First-principles data

According to PBEsol, the (100) surface of Sc5InN6 (C2/m) (14.3 Å film) has an ionization energy of 3.48 eV.